DFT results

DFT (r2SCAN) gives PtGa in P2₁3 an interband ε2 at 0.5 eV of 11, an interband ε2 at 0.75 eV of 7.4, an interband ε2 at 1 eV of 42, an interband ε2 at 1.25 eV of 37, an interband ε2 at 1.5 eV of 27 and an interband ε2 at 2 eV of 17.

DFT (r2SCAN) predicts that ZrTa₅Nb₄ in P4/mmm has an interband ε2 at 3 eV of 17 and an interband ε2 at 5 eV of 21.

DFT (r2SCAN) predicts that MgRh₂Ge₂ in I4/mmm has an interband ε2 at 3 eV of 11 and an interband ε2 at 5 eV of 8.2.

r²SCAN+rVV10 predicts that GeTe2 in C2/c has an interband ε2 at 3 eV of 6.3 and an interband ε2 at 5 eV of 9.8.

r²SCAN+rVV10 predicts that Sr₂Bi₃ in Pnna has an interband ε2 at 3 eV of 12 and an interband ε2 at 5 eV of 6.7.

DFT (r2SCAN) predicts that YCu₃Zn₂ in P6/mmm has an interband ε2 at 0.5 eV of 107, an interband ε2 at 0.75 eV of 54, an interband ε2 at 1 eV of 33, an interband ε2 at 1.25 eV of 21, an interband ε2 at 1.5 eV of 13 and an interband ε2 at 2 eV of 6.3.

DFT (r2SCAN) gives TmCoSi2 in Cmcm an interband ε2 at 0.5 eV of 43, an interband ε2 at 0.75 eV of 33, an interband ε2 at 1 eV of 21, an interband ε2 at 1.25 eV of 16, an interband ε2 at 1.5 eV of 15 and an interband ε2 at 2 eV of 10.

DFT (r2SCAN) gives Mg₃Pd₁₂Ag in P4/mmm an interband ε2 at 0.5 eV of 82, an interband ε2 at 0.75 eV of 52, an interband ε2 at 1 eV of 30, an interband ε2 at 1.25 eV of 21, an interband ε2 at 1.5 eV of 19 and an interband ε2 at 2 eV of 15.